Simulation summary

Task: estimate the hybrid DFT (HSE06) result for Cd3ZnSeTe3 in P3m1, #156.
Answer: mean electron effective mass 0.11 electron masses

Task: estimate the mBJ result for LiAgAlInS4 in I-4, #82.
Answer: mean electron effective mass 0.41 electron masses

Q: What does r2SCAN+D3(BJ) give for C6H14P4O4Te2 in P-1 (+2.4% biaxial strain in the (001) plane)?
A: The mean electron effective mass is 0.96 electron masses.

Q: What does DFT-PBEsol give for KHBr2 in R-3m, #166?
A: The mean electron effective mass is 0.43 electron masses.

Q: What does DFT (LDA) give for CO2 in Pbcn, #60 (under 4 GPa)?
A: The mean electron effective mass is 0.79 electron masses.

Task: estimate the mTASK result for C6H12N2S4 in P-1, #2 (under 4 GPa).
Answer: mean electron effective mass 0.45 electron masses

Q: What does DFT-PBEsol give for SrMnF6 in P312, #149 (remark: doubtful)?
A: The mean electron effective mass is 8.12 electron masses.

Task: estimate the SG4 result for Ba3ZnO4 in R-3c, #167.
Answer: mean electron effective mass 0.98 electron masses

Q: What does r2SCAN+D3(BJ) give for C6H6N4O2 in P-1, #2 (remark: doubtful)?
A: The mean electron effective mass is 2.65 electron masses.

Q: What does rev-vdW-DF2 give for In2Se5 in Cc, #9 (-3% strain along [100], no Poisson relaxation)?
A: The mean electron effective mass is 0.23 electron masses.

Task: estimate the DFT (LDA) result for ordered Mg1.5Zn1.5P2 in P-43m, #215.
Answer: mean electron effective mass 0.55 electron masses

Q: What does DFT (LDA) give for HgMnCl6 in C2/m, #12 (remark: doubtful)?
A: The mean electron effective mass is 0.75 electron masses.

Q: What does rev-vdW-DF2 give for TiSOCl6 in P-1, #2?
A: The mean electron effective mass is 2.66 electron masses.

Task: estimate the DFT (r2SCAN) result for Mg2CdZnTe4 in Cm, #8.
Answer: mean electron effective mass 0.14 electron masses

Q: What does N12 give for C2H4N2NiSe4 in P21/c (on the lattice of C2H4N2NiS4) (remark: doubtful)?
A: The mean electron effective mass is 3.05 electron masses.

Q: What does MS2 give for Pb3ZnSeTe3 in P3m1, #156?
A: The mean electron effective mass is 0.38 electron masses.

Task: estimate the DFT (r2SCAN) result for LaTlSeTe in P-6m2, #187 (remark: doubtful).
Answer: mean electron effective mass 1.32 electron masses

Q: What does DFT (r2SCAN) give for YGa5AlN7 in R3m, #160?
A: The mean electron effective mass is 0.40 electron masses.

Task: estimate the PBEsol+U+SOC result for KLaSSe in R3m, #160.
Answer: mean electron effective mass 0.64 electron masses

Q: What does DFT-PBEsol give for thortveitite (Sc2Si2O7)?
A: The mean electron effective mass is 1.91 electron masses.

Q: What does SCAN give for Cs2AgBiBr6 in Fm-3m, #225?
A: The mean electron effective mass is 0.29 electron masses.

Task: estimate the DFT-PBEsol result for Ca4Mg2As2BiSb in Cm, #8 (under uniaxial strain of +0.5% in the [001] direction).
Answer: mean electron effective mass 0.29 electron masses

Q: What does DFT-PBEsol give for Cs5AuO2Te in P4/mmm, #123 (under uniaxial strain of -0.75% in the [001] direction) (remark: doubtful)?
A: The mean electron effective mass is 0.56 electron masses.

Task: estimate the DFT (r2SCAN) result for GaBN2 in R3m, #160.
Answer: mean electron effective mass 0.43 electron masses